formula; system; method; remark; distance from surface Cl to the bonded C atom of the adsorbate [Å]
Si(100)-(2×1) with the dangling bond of every dimer atom saturated by one Cl; "surface Cl atom (bonded to C of the adsorbate; 2.0 Å above the adsorbate-free surface's top heavy atom) beside reacted C2H2 (turned into C2H2Cl (with Cl from the slab, on Si)), coverage 0.85 per nm²"; r2SCAN+rVV10; other products may be lower; 1.72